compound, system, functional, remark, result
a free-standing (100) film of 6 cation layers cut from monoclinic (P21/c) ZrO2, with 1 × (O replaced by 2 F) on each face per 28 Å² cell, one-shot HSE06 on r2SCAN+rVV10 orbitals and geometries, not checked against measurements; the k-mesh can miss a band edge, "average ionization potential of the two surfaces 9.73 eV; depth of the conduction band minimum below the vacuum level, averaged over both faces 4.25 eV; calculated bandgap energy (counting any surface states) 5.48 eV"
a free-standing (100) film of 6 cation layers cut from antipolar orthorhombic (Pbca) HfO2, "indexed on a 10.0 × 5.2 × 5.0 Å cell, with 1 × (O replaced by 2 F) on each face per 26 Å² cell", one-shot HSE06 on r2SCAN+rVV10 orbitals and geometries, this method missed its lab check; the k-mesh can miss a band edge, mean bulk-based ionization potential (IP) of the top and bottom surfaces 9.97 eV
free-standing (101) slab of tetragonal (P42/nmc) Hf₀.₅Zr₀.₅O₂ with 5 cation layers, "hkl for a 3.6 × 3.6 × 5.2 Å cell, Hf/Zr planes alternating, +1 O (peroxide) per face per 45 Å²", one-shot HSE06 on r2SCAN+rVV10 orbitals and geometries, not checked against measurements; the k-mesh can miss a band edge, "average ionization potential of the two surfaces 7.71 eV; depth of the conduction band minimum below the vacuum level, averaged over both faces 2.88 eV; calculated bandgap energy (counting any surface states) 4.83 eV"